DFT results

| Compound | Functional | Result |
|---|---|---|
| face-centered cubic Ag(110)/cuprite Cu2O(110) junction, lattice match 2 | r²SCAN+rVV10 | smallest cross-interface atomic separation 2.57 angstrom; interface dipole (ID) -0.210 eV |
| hexagonal LaGa2(0001)/GaSe(0001) (P63/mmc) junction | r²SCAN+rVV10 | smallest cross-interface atomic separation 2.97 angstrom; interface dipole (ID) -1.08 eV |
| hexagonal Sr(10-11)/cubic TiPtGe(100) junction | r²SCAN+rVV10 | smallest cross-interface atomic separation 3.17 angstrom; interface dipole (ID) -1.82 eV |
| monoclinic TiO(201)/orthorhombic MgB7(010) junction | r²SCAN+rVV10 | smallest cross-interface atomic separation 2.02 angstrom; interface dipole (ID) -0.0330 eV |
| delafossite PtCoO2(0001)/trigonal SiO2(10-11) junction, lattice match 2 | r²SCAN+rVV10 | smallest cross-interface atomic separation 1.98 angstrom |
| Fm-3m YH2(111) on Pmn21 Cu2HgSiSe4(110) | r²SCAN+rVV10 | smallest cross-interface atomic separation 2.75 angstrom; interface dipole (ID) -1.63 eV |
| cubic RhSi(110)/skutterudite CoSb3(110) junction | r²SCAN+rVV10 | smallest cross-interface atomic separation 2.22 angstrom |
| orthorhombic ThSe2(001)/cubic Si(111) junction | r²SCAN+rVV10 | smallest cross-interface atomic separation 2.39 angstrom |